- triclinic OsC6N4H8Cl4 (P-1, triclinic): r²SCAN+rVV10 elastic modulus c24 -0.9 GPa, elastic modulus c25 0.3 GPa, elastic modulus c26 0.3 GPa, elastic modulus c34 4.1 GPa, elastic modulus c35 7.2 GPa, elastic modulus c36 -2.6 GPa
- triclinic MnNa2RbCl6 (P1, triclinic): r²SCAN+U+rVV10 me* (DOS) 5.8 m_0, electron effective density of states (Nc) at 300 K 3.5e+20 cm⁻³, energy separation to the next conduction band of the same spin 4.76 eV, energy distance to the bottom of the conduction band of opposite spin 2.74 eV, hole effective mass mh* 11 m_0, DOS effective mass m*_DOS (holes) 5.4 m_0
- tetragonal Cu4IrZr5 (P4/mmm, tetragonal): DFT-r2SCAN dNN(Zr–Cu) 2.82 Å, dNN(Zr–Ir) 2.83 Å
- cubic AgBa4Sb3O12 (Im-3m, cubic): DFT-r2SCAN dNN(Sb–O) 1.89 Å, dNN(Ag–O) 2.29 Å, dNN(Ba–O) 2.96 Å
- tetragonal Al3Pt4Sr2Si (P-4m2, tetragonal): DFT-r2SCAN Fermi-level density of states g(EF) in the presence of SOC 0.49 per eV per atom
- tetragonal Rh4YLa2Sb3 (P-4m2, tetragonal): DFT-r2SCAN La-5d N(EF) per eV per La atom 0.76, La-4f N(EF) per eV per La atom 0.090, Y-4d N(EF) per eV per Y atom 0.63, Rh-4d N(EF) per eV per Rh atom 0.51, Sb-5s N(EF) per eV per Sb atom 0.027, Sb-5p N(EF) per eV per Sb atom 0.38
- orthorhombic GaRu4V3 (Pmmm, orthorhombic), 99Ru Mössbauer spectrum: DFT-r2SCAN site-averaged isomer shift δIS (rel. to Ru metal) -0.10 mm/s
- tetragonal Zn5Zr4Sc (P4/mmm, tetragonal): DFT-r2SCAN absorptive part of the interband relative permittivity at 3 eV 18, absorptive part of the interband relative permittivity at 5 eV 6.1